First-principles data

According to ωB97X-D3(BJ), gaseous SiMe3(nBu)⁺ (doublet, cation of: butyltrimethylsilane) has a zero-point energy of 6.330 eV.

According to ωB97X-D3(BJ), gaseous Zr(SiH3)Cl3⁺ (doublet, cation of: trichloro(silyl)zirconium) has a zero-point energy of 0.757 eV, a lowest harmonic wavenumber of 41 cm-1 and a highest harmonic wavenumber of 2337 cm-1.

According to ωB97X-D3(BJ), gaseous Ta(NtBu)Br2 (name: dibromo(tert-butylimido)tantalum) has a zero-point energy of 3.504 eV.

At the ωB97X-D3(BJ) level, gaseous PtOF2 (name: difluorooxoplatinum) shows a zero-point energy of 0.168 eV.